Q: What does GGA-PBEsol give for ordered Zn0.25Cd0.5Hg0.25Se (Pmm2, no. 25)?
A: The atomic volume is 26.7 Å3/atom.